Calculated properties

Crystal & Case & Theory & Remark & Result \\
\hline
H interstitial near the amorphous Al2O3/amorphous InGa3Zn2O8 interface & d = 0.6 Å from interface 1 into a-InGa3Zn2O8, bonding: 1 O (q = +1), 1 Ga + 1 Zn (q = -1) & r²SCAN & one site in one model; one charge is only metastable; the H stays a proton, with its electrons on the stack's own atoms; not converged with the cell's size; the same calculation in HSE06 missed its lab check & transition level above valence band of amorphous InGa3Zn2O8 (+1/0) 4.42 eV \\
O vacancy in the vicinity of the a-InGa3Zn2O8/a-HfO2 interface & at a depth of 4.0 Å in amorphous InGa3Zn2O8 from interface 2, with 1 Ga and 3 In nearest neighbors & HSE06 & one site in one model; a metastable level; the glass itself may hold the carrier; the defect moves or rebonds away from this site; includes a wider rearrangement of the stack; not converged with the cell's size; this method missed its lab check & transition level above valence band of amorphous InGa3Zn2O8 (+1/0) 2.61 eV; transition level below conduction band of amorphous InGa3Zn2O8 (+1/0) 0.25 eV; transition level above valence band of amorphous HfO2 (+1/0) 2.43 eV; transition level below conduction band of amorphous HfO2 (+1/0) 3.13 eV \\